DFT results

crystal & case & theory & remark & energy relative to the preferred form with site symmetry mm2 [eV] & mean O nearest-neighbour bond length [Å] & minimum nearest-neighbour distance of O [Å] & largest distance from O to a nearest neighbor [Å] & O displacement from the substitutional site [Å] & total moment μ$_{tot}$ per dopant [Bohr magnetons] \\
\hline
BAs (F-43m) at a substitutional O doping level of 5.7×10²⁰ cm⁻³ (As-site dopant fraction x = 1.56%) & periodic array of neutral dopants, at the undoped r2SCAN lattice, a competing form, site symmetry 3m & r2SCAN & not checked against measurements & 0.24 & 1.954 & 1.655 & 2.849 & 0.51 & 1 \\